First-principles data

Compound; System; Method; Remark; Adsorption energy E_ads (negative = exothermic) [eV]
Mo(NMe2)4 adsorbed on amorphous Si2N2O with 1.7 NH2, 3.4 OH and 3.4 NH per nm²; intact molecule, surface coverage 0.85 nm^-2; HSE06-D3//r²SCAN+rVV10; "not checked against measurements; one small patch, and a learned potential made the glass; the surface is metastable, as it has a lower form"; -0.93